Ru5Ni3Ir3Co (space group Imm2) | PBEsol | near-Fermi-level density of states (DOS, window half-width ≈ 0.4 eV): 1.288 states/eV per atom | spin polarization near the Fermi level: -8.11 % | maximum atom-resolved spin moment: 1.222 μ_B | energy relative to the composition-weighted average of Ru₅Ir₆Co and Ru₅Ni₆Co in their Immm forms: 2.993 meV per atom
nickel gallium arsenide (Ni₅GaAs) (space group P4/mmm) | r2SCAN | near-Fermi-level density of states (DOS, window half-width ≈ 0.4 eV): 0.424 states/eV per atom
CaMg6Cu6 (space group C2/m) | HSE12s | near-Fermi-level density of states (DOS, window half-width ≈ 0.4 eV): 0.339 states/eV per atom
Pd5Ag2Au2Sn3 (space group Imm2) | r2SCAN | near-Fermi-level density of states (DOS, window half-width ≈ 0.4 eV): 0.361 states/eV per atom
LaIr₆Sn₄ intermetallic (space group P6̄m2), neutral V_Sn (6-fold site), 33-atom cell | HSE06 | near-Fermi-level density of states (DOS, window half-width ≈ 0.4 eV): 0.421 states/eV per atom
Ni3PtSi8 (space group Pm-3m) | r2SCAN | near-Fermi-level density of states (DOS, window half-width ≈ 0.4 eV): 0.242 states/eV per atom | G_VRH: 47.22 GPa | E_Hill: 129.1 GPa | energy relative to the composition-weighted average of NiSi₂ and PtSi₂ in their Fm3̄m forms: 20.89 meV per atom | Poisson's ratio νH in the Hill approximation: 0.367 | polycrystalline longitudinal sound velocity: 6.122 km/s
TiSn3S6Te2 (space group P3m1) | SOGGA | near-Fermi-level density of states (DOS, window half-width ≈ 0.4 eV): 0.294 states/eV per atom
Ag3Hg (space group Pm-3m), Al substituting for Hg, 1 in 8 | HSE06 | near-Fermi-level density of states (DOS, window half-width ≈ 0.4 eV): 0.221 states/eV per atom
A15 V3Pd (space group Pm-3n), Fe substituting for Pd, 12.5% Fe | PBEsol | near-Fermi-level density of states (DOS, window half-width ≈ 0.4 eV): 1.262 states/eV per atom
BaPtGa₂ intermetallic (space group R3̄m), Y_Ba, 1 in 8 | HSE06 | near-Fermi-level density of states (DOS, window half-width ≈ 0.4 eV): 0.544 states/eV per atom
vanadium gold aluminum carbide (V₄AuAlC₂) (space group P6̄m2), neutral Va_Al, 32-atom cell | HSE06 | near-Fermi-level density of states (DOS, window half-width ≈ 0.4 eV): 0.439 states/eV per atom
calcium carbide (CaC₆) (space group P6₃/mmc) | r2SCAN | near-Fermi-level density of states (DOS, window half-width ≈ 0.4 eV): 0.198 states/eV per atom
Y₈FeSb₃Te₂Se₂ (space group C2/m) | PBEsol | near-Fermi-level density of states (DOS, window half-width ≈ 0.4 eV): 0.536 states/eV per atom | energy relative to the composition-weighted average of Y₈FeSb₃Te₄ and Y₈FeSb₃Se₄ in their R3̄m forms: -9.131 meV per atom
scandium ruthenium gallium germanide (Sc₃RuGa₃Ge₂) (space group P31m), neutral Scᵢ, 54-atom cell | PBEsol | near-Fermi-level density of states (DOS, window half-width ≈ 0.4 eV): 0.382 states/eV per atom
ScAuIn intermetallic (space group P6̄2m), neutral V_Au (next to 6 In and 3 Sc), 27-atom cell | r2SCAN | near-Fermi-level density of states (DOS, window half-width ≈ 0.4 eV): 0.403 states/eV per atom
hafnium copper germanide (HfCuGe₂) (space group P4/nmm) | optPBE-vdW | near-Fermi-level density of states (DOS, window half-width ≈ 0.4 eV): 0.371 states/eV per atom
Pd8CuGe2 (space group Immm) | PBEsol | near-Fermi-level density of states (DOS, window half-width ≈ 0.4 eV): 0.539 states/eV per atom | G_VRH: 51.09 GPa | E_Hill: 140.2 GPa | Poisson's ratio νH in the Hill approximation: 0.372 | polycrystalline longitudinal sound velocity: 4.762 km/s | transverse sound velocity vt of the polycrystalline aggregate: 2.152 km/s
magnesium lanthanum nickel arsenide (MgLaNi₂As₂) (space group C2/m), In_Mg, 1 in 4 | HSE06 | near-Fermi-level density of states (DOS, window half-width ≈ 0.4 eV): 0.346 states/eV per atom
Sc3P2Bi (space group P63/mmc), Ti substituting for Sc (3-fold site), 1 in 18 | PBEsol | near-Fermi-level density of states (DOS, window half-width ≈ 0.4 eV): 0.433 states/eV per atom
CaRhCu4 (space group F-43m) | vdW-DF3-opt1 | near-Fermi-level density of states (DOS, window half-width ≈ 0.4 eV): 0.409 states/eV per atom
La₅AuSn₂ intermetallic (space group Pbam), Sb_Sn, 25% Sb | HSE06 | near-Fermi-level density of states (DOS, window half-width ≈ 0.4 eV): 0.771 states/eV per atom
α-Pt₂Si, Ga_Pt, 12.5% Ga | HISS | near-Fermi-level density of states (DOS, window half-width ≈ 0.4 eV): 0.260 states/eV per atom
cobalt chromium iron oxide (CoCrFeO₄) (space group Imma), neutral Oᵢ, 28-atom cell | PBEsol (remark: not the ground state) | near-Fermi-level density of states (DOS, window half-width ≈ 0.4 eV): 0.547 states/eV per atom | spin polarization near the Fermi level: -50.87 % | net spin magnetic moment per cell: 28 μ_B | maximum atom-resolved spin moment: 3.312 μ_B
A15 Nb3Pt (space group Pm-3n), Hf substituting for Pt, 1 in 8 | PBEsol | near-Fermi-level density of states (DOS, window half-width ≈ 0.4 eV): 1.016 states/eV per atom
MgZrIrCo intermetallic (space group F4̄3m), Ni_Co, 1 in 8 | HSEsol | near-Fermi-level density of states (DOS, window half-width ≈ 0.4 eV): 0.350 states/eV per atom | spin polarization near the Fermi level: -1.14 % | maximum atom-resolved spin moment: 1.556 μ_B
TaNb5S8 (space group Pm) | PBEsol | near-Fermi-level density of states (DOS, window half-width ≈ 0.4 eV): 0.394 states/eV per atom | energy relative to the composition-weighted average of Nb₃S₄ and Ta₃S₄ in their P63/m forms: -2.245 meV per atom
Fe3O4 (space group Cmcm) | MGGAC (remark: not the ground state) | near-Fermi-level density of states (DOS, window half-width ≈ 0.4 eV): 0.294 states/eV per atom | spin polarization near the Fermi level: -99.79 % | maximum atom-resolved spin moment: 4.111 μ_B; vs experiment: Fe3O4 (Fd-3m): ordered moment 4 μB (powder, for Fe, 298 K, A (tetrahedral) site, room temperature uncertain)
Pt₂NiPdAu₂Ga₂ (space group P4mm) | PBEsol | near-Fermi-level density of states (DOS, window half-width ≈ 0.4 eV): 0.327 states/eV per atom | energy relative to the composition-weighted average of PtPdAuGa and PtNiAuGa in their P4mm forms: 16.11 meV per atom
Sc₉Hf₆AsN₁₁ (space group Cm) | r2SCAN | near-Fermi-level density of states (DOS, window half-width ≈ 0.4 eV): 0.328 states/eV per atom
barium scandium phosphide (Ba₂ScP₂) (space group C2/c) | r2SCAN | near-Fermi-level density of states (DOS, window half-width ≈ 0.4 eV): 0.594 states/eV per atom
W3SnS7Se (space group P3m1), neutral W vacancy (site 2 of 3), 36-atom cell | rev-vdW-DF2 | near-Fermi-level density of states (DOS, window half-width ≈ 0.4 eV): 0.112 states/eV per atom
Mg2Ir5ZnB2 (space group P4/mbm) | PBEsol (remark: doubtful) | near-Fermi-level density of states (DOS, window half-width ≈ 0.4 eV): 0.388 states/eV per atom